a free-standing (001) film of 6 cation layers cut from monoclinic (P21/c) HfO2, 2×1 cell, bare, doped with 1 Al for Hf and 1 F for O per 53 Å² cell, dopants in the outermost cation layer | PBEsol on r2SCAN+rVV10 geometries (remark: the same calculation in r2SCAN+rVV10 missed its lab check; includes a lasting rearrangement of the host) | segregation energy from the film's middle (negative if favorable) -1.887 eV per Al
hexagonal lanthanum(III) oxide in P-3m1, trigonal, N_{O}-N_{O} complex, charge +2, spin 1, on the O site with 6 La at a mean 2.73 Å and the O site with 4 La at a mean 2.39 Å, about Cs symmetry, nucleus: N with 1 N at 1.26 Å and 3 La at 2.46 to 2.61 Å, part of the defect, 1.26 Å from the atom with the most spin | DD-PBE0 on HSE06 geometries (remark: the sign means little, as η is near 1) | quadrupole coupling eQVzz/h of ¹⁴N -0.51 MHz
the aqueous conversion of [Zn(C2H4NO2)3]⁻ (distorted octahedral, singlet, ligand bound by 3 amine N and 3 carboxyl O) to [Zn(C2H4NO2)3(H2O)]⁻ (octahedral, singlet, ligand bound by 3 amine N and 2 carboxyl O), balanced by liquid water; ligand, in any protonation state: glycinate | ωB97M-V/SMD//B3LYP-D4 with no outer waters (remark: not checked against measurements) | standard Gibbs energy change at 25 °C 29.3 kJ/mol
gaseous Ru(allyl)(cod), name: (allyl)(1,5-cyclooctadiene)ruthenium | G0W0@ωB97X-D3(BJ)//ωB97X-D3(BJ) (remark: not checked against measurements) | binding energy of occupied level 25 (counted from the highest, with levels of like energy grouped) 21.2 eV | binding energy of occupied level 26 (counted from the highest, with levels of like energy grouped) 21.8 eV | binding energy of occupied level 27 (counted from the highest, with levels of like energy grouped) 24.1 eV | binding energy of occupied level 28 (counted from the highest, with levels of like energy grouped) 24.6 eV | binding energy of occupied level 29 (counted from the highest, with levels of like energy grouped) 25.7 eV
amorphous In-Ga-Zn oxide (In:Ga:Zn = 2:1:3), O atom (bonded to 1 In, 1 Ga and 2 Zn; 3.03 Å from the defect) at an O vacancy holding two H (charge +2; as one H on metal and a hydroxyl; the missing O was bonded to 2 In and 2 Zn; nearest metals In at 2.1 Å, In at 2.2 Å, Zn at 2.6 Å, Zn at 3.1 Å and Zn at 3.2 Å) | LAK on r2SCAN geometries (remark: such values missed their lab check; a learned potential made the glass) | quadrupole coupling C_Q of ¹⁷O 2.04 MHz
reaction Si3H8* → SiH3SiH2* + SiH3* on Ni-terminated δ-Ni2Si(100) (axes b < a < c) precovered with 2.9 PF3 per nm², 1.05 nm² surface supercell | RPBE//rev-vdW-DF2 (remark: the layer rearranges into a higher form than its reference, and a lower one may exist; an adsorbate has partly split; it may split as it lands; the barrier may be too low, as DFT didn't follow the whole path) | activation barrier from the adsorbed reactant 0.32 eV
gaseous Sb(SiMe3), name: (trimethylsilyl)antimony | binary-encounter-Bethe (BEB) theory on G0W0 levels//ωB97X-D3(BJ) (remark: not checked against measurements) | electron-impact ionization rate coefficient (Maxwellian electrons, kT = 2 eV) 1.2e-15 m³/s | electron-impact ionization rate coefficient (Maxwellian electrons, kT = 3 eV) 7.2e-15 m³/s | electron-impact ionization rate coefficient (Maxwellian electrons, kT = 5 eV) 3.7e-14 m³/s | electron-impact ionization rate coefficient (Maxwellian electrons, kT = 10 eV) 1.6e-13 m³/s
H* + SiCH3* → Si* + CH4* on Pt(111) | RPBE//rev-vdW-DF2 (remark: not checked against measurements) | reaction energy (each species adsorbed separately) 0.70 eV